1. eta-Hf3N2 (11-20) (R-3m), 6.4 Å film: DFT (PBE) electronic density of states near the Fermi level (within about 0.2 eV) 0.716 states/eV per atom
2. TiNbO4 (titanium niobium oxide), thin film exposing the (100) face, about 10 Å thick ({110} on the underlying tetragonal axes): DFT (PBE) electronic density of states near the Fermi level (within about 0.2 eV) 0.451 states/eV per atom
3. WTiO4 (tungsten titanium oxide) (Pmn21), (100) surface plane, 7.1 Å film: DFT (PBEsol) electronic density of states near the Fermi level (within about 0.2 eV) 0.423 states/eV per atom
4. Pd-Ni compound PdNi3, thin film exposing the (110) face, about 8 Å thick ({111} on the underlying cubic axes), with Au for the outermost Pd: DFT (r2SCAN) electronic density of states near the Fermi level (within about 0.2 eV) 1.039 states/eV per atom, spin polarization near the Fermi level -71.87 %, largest atomic spin magnetic moment 0.910 Bohr magnetons